Task: estimate the PET-OMAD-S (machine-learned potential) result for Be5Zr [P6/mmm].
Answer: bulk modulus 113 GPa

Q: What does DFT-PBE give for SrI2(001) surface [Pnma] (4.3 Å thick film)?
A: The mean nearest-neighbour distance is 3.192 angstrom, the extent of the slab's atomic coordinates along the surface normal is 5.697 angstrom and the minimum distance between any two atoms is 3.145 angstrom.